In the lab, Na1 Se2 Y1 (R-3m) shows a = 4.118, c = 20.82 Å (α-NaFeO2 type, hexagonal axes). We ran DFT (PBEsol) on Na1 Se2 Y1 (R-3m) and found that its density is 4.488 g cm⁻³, its ⟨dNN⟩ is 2.886 Å, its a is 4.088 Å, its lattice parameter c is 20.70 Å and its mean distance between the sodium site and the 6 closest atoms is 3.004 Å. We ran DFT (PBEsol) on Ag1 Cu1 Si1 (P6_3/mmc) and found that its density is 7.719 g cm⁻³, its ⟨dNN⟩ is 2.543 Å, its a is 4.183 Å, its lattice parameter c is 5.663 Å and its mean distance between the silver site and the 12 closest atoms is 2.800 Å. Measurements on Cs2PbCl6 (Fm-3m) find a = 10.42 Å (K2PtCl6 type). When vacancy-ordered double perovskite Cs2PbCl6 is calculated with r2SCAN meta-GGA, the density is 3.892 g cm⁻³, the ⟨dNN⟩ is 2.810 Å, the a is 10.54 Å and the mean distance between the lead site and the 6 closest atoms is 2.548 Å. When CdGa2Se4 (I-4) is measured, the density is 5.32 g/cm³ (defect chalcopyrite) and a = 5.73, c = 10.7 Å (defect chalcopyrite, 298 K). We ran DFT (PBEsol) on defect chalcopyrite CdGa2Se4 and found that its density is 5.330 g cm⁻³, its ⟨dNN⟩ is 2.453 Å, its a is 5.728 Å, its lattice parameter c is 10.78 Å and its mean distance between the gallium site and the 4 closest atoms is 2.424 Å. As measured, SnS2 (α) has a density of 4.5 g/cm³. We ran DFT (PBEsol) on SnS2 (I-42d) and found that its density is 3.680 g cm⁻³, its ⟨dNN⟩ is 2.411 Å, its lattice parameter c is 10.02 Å and its mean distance between the tin site and the 4 closest atoms is 2.411 Å. Measurements on Zn (P63/mmc) find a density of 7130 kg/m³, or 7.13 g/cm³ (293 K) and a = 2.665, c = 4.947 Å (hcp). When hcp Zn (P6_3/mmc) is calculated with DFT (PBEsol), the density is 7.751 g cm⁻³, the ⟨dNN⟩ is 2.642 Å, the a is 2.642 Å, the lattice parameter c is 4.634 Å and the mean distance between the zinc site and the 12 closest atoms is 2.708 Å. We ran DFT (PBEsol) on Si1 Ta1 W1 (Ima2) and found that its density is 14.45 g cm⁻³, its ⟨dNN⟩ is 2.547 Å, its a is 4.989 Å, its length of lattice vector b is 6.016 Å, its lattice parameter c is 6.018 Å and its mean distance between the tungsten site and the 15 closest atoms is 2.953 Å. We ran DFT (PBEsol) on Be1 Hg1 S2 (P-4m2) and found that its density is 5.943 g cm⁻³, its ⟨dNN⟩ is 2.237 Å, its Hg–neighbour distance averaged over the 4 closest atoms is 2.523 Å and its Be–neighbour distance averaged over the 4 closest atoms is 2.141 Å.